| crystal | space group | case | method | remark | result |
|---|---|---|---|---|---|
| LiCuAl | P63/mmc | - | r²SCAN | - | atomic volume 13.6 Å³/atom |
| BaLa4Ti4O15 | P-3c1 | (0001) surface | r²SCAN | - | γ_surf 0.88 J/m2 |
| cesium silver copper oxide (Cs2AgCuO2) | C2/m | - | r2SCAN+rVV10 | - | formation energy per atom -0.97 eV/atom |
| Zr2SeS2 | Cc | - | r2SCAN, for the best-conducting or the mean polarisation | above a zero of ε1 at 2.01 eV that is too damped to count | energy of the first plasmon for the polarisation of highest conductivity or averaged over polarisations 20.08 eV |
| delafossite CuRhO2 | R-3m | temperature: 300 | Boltzmann equation in PET-MAD, on a structure that the potential relaxed and DFT didn't | - | coherence fraction κC/κL at 300 K (MLIP, BTE) 0.0 %; relative contribution of four-phonon processes to the scattering of heat-carrying modes at 300 K, from the Boltzmann transport equation with a machine-learned potential 25 %; phonon MFP at 50% of cumulative κL at 300 K from the Boltzmann transport equation with an MLIP 56.5 nm |
| GeSeS | Pmmn | - | HSE06 | - | calculated band gap Eg 1.04 eV |
| cerium cobalt nickel boride (CeCo6Ni6B6) | R-3m | - | PBEsol | - | PBEsol energy gap between non-f states at the valency found in the Hubbard-I limit 0.0 eV |
| ThHS | P4/nmm | - | phonons alone in PBEsol, at 300 K | - | 300 K mean free path of conduction electrons 4.6 nm |
| PdPtGa intermetallic | Pnma | - | r²SCAN | - | spectrally averaged (700–1350 nm) volume-normalised absorption of a small nanosphere in water 4.6 μm² per μm³; spectrally averaged (400–700 nm) volume-normalised absorption of a small nanosphere in water 18.0 μm² per μm³ |
| strontium copper germanide (SrCu2Ge2) | I4/mmm | - | PBEsol | - | electron-phonon resistivity at 300 K 10.9 micro-ohm cm |
| strontium thiocyanate | C2/c | - | r2SCAN, of the electrons alone, at long wavelengths | - | real part of the refractive index 1.801; birefringence magnitude 0.301 |
| SrCu2Ga | R-3m | - | r2SCAN+rVV10 | - | mass per unit volume 5.78 g/cm3; decomposition energy (negative if stable) -10 meV atom⁻¹; crystal binding energy relative to isolated atoms 3.58 eV/atom; DOS(EF) 0.45 per eV per atom |